NbV5Au2 (100) (P-4m2)
functional: DFT-r2SCAN
surface energy: 2.33 J/m²

Ca4MgNiSi2 (001) (I4/mcm), spin-restricted
functional: DFT-r2SCAN
remark: perhaps lowered by a distortion
surface energy: 0.81 J/m²

HfTiMnNiSi2 (10-1) (P21/m)
functional: r2SCAN+rVV10
surface energy: 2.45 J/m²

scheelite-type YVO4 (114)
functional: DFT-r2SCAN
surface energy: 1.00 J/m²

Sr2Th4H13 (021) (Pmmm)
functional: DFT-r2SCAN
surface energy: 0.98 J/m²

MgMn3Te6 (2-1-12) (P-31c)
functional: DFT-r2SCAN
surface energy: 0.30 J/m²

Cs4CuAlTe4 (130) (I222)
functional: DFT-r2SCAN
surface energy: 0.14 J/m²

LiBSe2O8 (P-4), (001) surface
functional: DFT-r2SCAN
surface energy: 0.51 J/m²

Rb6As2TeSe3S4 (P-1), (011) surface
functional: DFT-r2SCAN
surface energy: 0.19 J/m²

NaFeO2 (P31c), (10-11) surface
functional: DFT-r2SCAN
remark: may be polar
surface energy: 0.80 J/m²

NiBe (210) (P213), spin-restricted
functional: DFT-r2SCAN
surface energy: 2.40 J/m²

Li2Hf2IrPtAlSn (221) (Cc)
functional: DFT-r2SCAN
remark: may be polar
surface energy: 1.80 J/m²

TiVGa (11-20) (P63/mmc)
functional: DFT-PBEsol
surface energy: 2.24 J/m²

Tl4Sb4TeS7 (P1), (11-2) surface
functional: r2SCAN+rVV10
surface energy: 0.30 J/m²

chalcopyrite AgGaS2 (I-42d), (110) surface
functional: DFT-r2SCAN
surface energy: 0.46 J/m²

Mn2Ir3Al2 (I4/mmm), (107) surface
functional: DFT-r2SCAN
surface energy: 2.11 J/m²

Ba2Si5N8 (Pmn21), (001) surface
functional: DFT-r2SCAN
remark: may be polar
surface energy: 2.02 J/m²

Ag2HgGeTe4 (001) (I-42m)
functional: r2SCAN+D4
surface energy: 0.31 J/m²

trigonal SrGe2 (02-21)
functional: DFT-r2SCAN
surface energy: 0.70 J/m²

B2 AuZn (110)
functional: DFT-r2SCAN
surface energy: 0.90 J/m²

YFe5P3 (100) (Pnma)
functional: DFT-r2SCAN
surface energy: 1.71 J/m²

Hf4VC3P2 (10-11) (P-3m1)
functional: DFT-r2SCAN
surface energy: 2.20 J/m²

FeCo2B (001) (Pnma)
functional: DFT-r2SCAN
surface energy: 2.66 J/m²

Be2O(NO3)2 (100) (Pa-3)
functional: DFT-r2SCAN
surface energy: 0.12 J/m²